Computed values

Calculations on the Be_Al-Hf_Al associate in aluminum nitride (charge -1, spin 1/2, about C1 symmetry, nucleus: Be with 4 N at 1.77 to 1.94 Å, part of the defect, 2.92 Å from the atom with the most spin) with DFT-HSE06 yield an isotropic hyperfine coupling constant for ⁹Be of -0.71 MHz, an axial hyperfine constant (A∥ − a_iso)/2 of the ⁹Be nucleus of -0.21 MHz, a CQ(⁹Be) of 0.42 MHz, an EFG asymmetry (Vxx − Vyy)/Vzz of 0.84, an atomic spin population (Voronoi partitioning) of 0.004 electrons and an integrated p spin density inside the atomic PAW sphere of 0.001 electrons.